Calculated properties

Cu4ZrSe4 (space group I-42m)
functional: r2SCAN
weight loss as selenium in the first decomposition step: 11.9 %